DFT results

| Formula | Space group | Case | Functional | Remark | Result | observed |
|---|---|---|---|---|---|---|
| ZrO2 | Pca21 | (100) surface, 10.6 Å film | DFT-PBE | - | conduction band minimum below the vacuum level 3.31 eV | ZrO2 (phase not stated): electron affinity 2.4 eV |
| GaAlP2 | P3m1 | (11-20) surface, 3.9 Å film | DFT-PBEsol | doubtful: it includes the strain energy of another functional's geometry | γ_surf 0.76 J/m² | - |